First-principles data

* calcium zirconium oxide (Ca2ZrO4) (Pbam, #55): DFT-r2SCAN density of states effective mass for electrons 1.1 mₑ, effective DOS Nc (T = 300 K) 3.1e+19 cm^-3, energy of the next conduction band above the lowest one 0.07 eV, effective mass (holes) 3.1 mₑ, m*_DOS,h 5.3 mₑ, Nv at 300 K 3.1e+20 cm^-3
* strontium copper oxide (SrCu2O2) (I41/amd, #141): r2SCAN + spin-orbit coupling valence-band spin splitting 0.00 meV, valence-band spin-splitting coefficient α 0.00 eV Å, conduction-electron spin splitting 0.00 meV, CB spin-splitting coefficient α 0.00 eV Å
* calcium hafnium antimonide (CaHfSb2) (R-3m, #166): r2SCAN+rVV10 bulk modulus B0 62 GPa
* scandium molybdenum aluminum carbide (ScMo2AlC2) (P63/mmc, #194): DFT-r2SCAN n(Sc 3d) per atom summed over filled states 1.9, n(Mo 4d) per atom summed over filled states 5.1, mean energy of the filled molybdenum 4d states measured from the Fermi level -3.27 eV, n(Al 3p) per atom summed over filled states 2.1, mean energy of the filled aluminum 3p states measured from the Fermi level -3.57 eV, n(C 2p) per atom summed over filled states 3.2